Calculated properties

AFQMC on cohesion (against r2SCAN) gives BeO in P42/mnm a change in cohesive energy on going from DFT to auxiliary-field QMC of -0.10 eV atom⁻¹.

AFQMC on cohesion (against r2SCAN) predicts that CaBePF in P4/nmm, #129 has a change in cohesive energy on going from DFT to auxiliary-field QMC of -0.15 eV atom⁻¹.

AFQMC on cohesion (against r2SCAN) gives TlInBr2 in R-3m, #166 a change in cohesive energy on going from DFT to auxiliary-field QMC of 0.20 eV atom⁻¹.

AFQMC on cohesion (against r2SCAN) predicts that CsSbBr6 in R-3 has a change in cohesive energy on going from DFT to auxiliary-field QMC of 0.09 eV atom⁻¹.

AFQMC on cohesion (against r2SCAN) predicts that CsCl-type TlBr in Pm-3m has a change in cohesive energy on going from DFT to auxiliary-field QMC of 0.15 eV atom⁻¹.

AFQMC on cohesion (against r2SCAN+rVV10) gives antifluorite dipotassium monoxide a change in cohesive energy on going from DFT to auxiliary-field QMC of -0.12 eV atom⁻¹.

AFQMC on cohesion (against r2SCAN+rVV10) predicts that Sr3CaO4 in Pm-3m has a change in cohesive energy on going from DFT to auxiliary-field QMC of -0.23 eV atom⁻¹.

AFQMC on cohesion (against r2SCAN) gives AgZnF5 in P-1, #2 a change in cohesive energy on going from DFT to auxiliary-field QMC of -0.19 eV atom⁻¹.

AFQMC on cohesion (against r2SCAN+rVV10) predicts that NaSbBr6 in R3, #146 has a change in cohesive energy on going from DFT to auxiliary-field QMC of -0.05 eV atom⁻¹.

AFQMC on cohesion (against r2SCAN) gives beryllium silicon nitride in P-4m2, #115 a change in cohesive energy on going from DFT to auxiliary-field QMC of -0.01 eV atom⁻¹.

AFQMC on cohesion (against r2SCAN+rVV10) predicts that strontium nitride iodide in R-3m, #166 has a change in cohesive energy on going from DFT to auxiliary-field QMC of -0.20 eV atom⁻¹.

AFQMC on cohesion (against r2SCAN) gives rock-salt PbTe in Fm-3m a change in cohesive energy on going from DFT to auxiliary-field QMC of 0.21 eV atom⁻¹.

AFQMC on cohesion (against r2SCAN) gives CsRbO in F-43m, #216 a change in cohesive energy on going from DFT to auxiliary-field QMC of 0.05 eV atom⁻¹.

AFQMC on cohesion (against r2SCAN) predicts that Be2NF in R-3m has a change in cohesive energy on going from DFT to auxiliary-field QMC of -0.13 eV atom⁻¹.

AFQMC on cohesion (against r2SCAN) predicts that antiperovskite Na3OCl has a change in cohesive energy on going from DFT to auxiliary-field QMC of 0.05 eV atom⁻¹.

AFQMC on cohesion (against r2SCAN) predicts that plumbous bromide in Fm-3m, #225 has a change in cohesive energy on going from DFT to auxiliary-field QMC of 0.14 eV atom⁻¹.

AFQMC on cohesion (against r2SCAN) gives argutite (germanium(IV) oxide) a change in cohesive energy on going from DFT to auxiliary-field QMC of 0.07 eV atom⁻¹.

AFQMC on cohesion (against r2SCAN) gives As2O5 in C2/c a change in cohesive energy on going from DFT to auxiliary-field QMC of 0.04 eV atom⁻¹.

AFQMC on cohesion (against r2SCAN+rVV10) predicts that zinc-blende CuCl in F-43m has a change in cohesive energy on going from DFT to auxiliary-field QMC of -0.15 eV atom⁻¹.

AFQMC on cohesion (against r2SCAN) gives potassium lithium sulphate in P31c, #159 a change in cohesive energy on going from DFT to auxiliary-field QMC of -0.03 eV atom⁻¹.

AFQMC on cohesion (against r2SCAN) predicts that antifluorite magnesium methanide has a change in cohesive energy on going from DFT to auxiliary-field QMC of -0.12 eV atom⁻¹.

AFQMC on cohesion (against r2SCAN) predicts that lithium monoarsenide in P21/c, #14 has a change in cohesive energy on going from DFT to auxiliary-field QMC of 0.05 eV atom⁻¹.

AFQMC on cohesion (against r2SCAN) predicts that delafossite silver aluminium oxide in R-3m, #166 has a change in cohesive energy on going from DFT to auxiliary-field QMC of -0.04 eV atom⁻¹.

AFQMC on cohesion (against r2SCAN) predicts that double perovskite Pb2MgTeO6 in R-3, #148 has a change in cohesive energy on going from DFT to auxiliary-field QMC of 0.06 eV atom⁻¹.

AFQMC on cohesion (against r2SCAN+rVV10) predicts that disilver sulfide in Cmcm, #63 has a change in cohesive energy on going from DFT to auxiliary-field QMC of -0.29 eV atom⁻¹.

AFQMC on cohesion (against r2SCAN+rVV10) predicts that boron subphosphide in R-3m, #166 has a change in cohesive energy on going from DFT to auxiliary-field QMC of -0.27 eV atom⁻¹.

AFQMC on cohesion (against r2SCAN) gives paratellurite (tellurium(IV) oxide) a change in cohesive energy on going from DFT to auxiliary-field QMC of -0.05 eV atom⁻¹.

AFQMC on cohesion (against r2SCAN) gives Cs2NaInH6 in Fm-3m a change in cohesive energy on going from DFT to auxiliary-field QMC of 0.02 eV atom⁻¹.

AFQMC on cohesion (against r2SCAN) predicts that tetragonal barium dicarbide in I4/mmm, #139 has a change in cohesive energy on going from DFT to auxiliary-field QMC of -0.06 eV atom⁻¹.

AFQMC on cohesion (against r2SCAN) predicts that wurtzite aluminium nitride in P63mc, #186 has a change in cohesive energy on going from DFT to auxiliary-field QMC of 0.02 eV atom⁻¹.

AFQMC on cohesion (against r2SCAN) predicts that SrSnN2 in R-3m, #166 has a change in cohesive energy on going from DFT to auxiliary-field QMC of 0.04 eV atom⁻¹.

AFQMC on cohesion (against r2SCAN) gives Cu2BeBr4 in I-42m, #121 a change in cohesive energy on going from DFT to auxiliary-field QMC of 0.04 eV atom⁻¹.